A Hf atom (bonded to 4 I, and to 2 F of the surface) of intact adsorbed HfI4 on monoclinic HfO2 (-111) surface after fluorination (18.3 × 10¹⁴ F atoms/cm²) (coverage 0.76 per nm²) was studied in r²SCAN+rVV10 (remark: the surface is metastable, as it has a lower form; at best metastable, as a reacted form is lower; a bond of the surface opens), where its shortest Hf–I bond equals 2.68 angstrom, its maximum bond distance r_max(Hf–I) equals 3.06 angstrom, its shortest Hf(adsorbate)–F(surface) bond length equals 2.18 angstrom, its maximum Hf–F bond distance to the substrate equals 2.24 angstrom and its height above the topmost non-hydrogen atom of the adsorbate-free surface equals 1.5 angstrom.
Interstitial O in RuTi (space group Pm-3m) (most stable site, O next to 2 Ru and 4 Ti) was studied in r2SCAN meta-GGA, where its Bader charge on O equals -1.28 e and its V_Bader(O) equals 8.2 Å³.
Within RPBE on r²SCAN geometries, aluminum interstitial in amorphous Ru37Ta37N26 (relaxed from the largest voids, mean over sites) (remark: not checked against measurements; a learned potential made the glass) is found to have an E_sol vs. bulk Al of 0.14 eV.
Within transition-state theory on r²SCAN+rVV10, the reaction O-H* + Sn(tBu)(NMe2)3 → O-Sn(tBu)(NMe2)2* + HNMe2 (first ligand exchange) on OH-terminated amorphous InGaZnO4 (6.9 OH nm⁻²) (1.16 nm² cell) (remark: this method missed its lab check on barriers; a barrierless path may exist; one patch of a glass that a learned potential made) is found to have a log10 of the rate constant (s⁻¹) for reaction from the adsorbed state at 100 °C of 8.3, a log10 of the rate constant (s⁻¹) for reaction from the adsorbed state at 200 °C of 9.3, a log10 of the rate constant (s⁻¹) for reaction from the adsorbed state at 300 °C of 10.0 and a log10 of the rate constant (s⁻¹) for reaction from the adsorbed state at 400 °C of 10.4.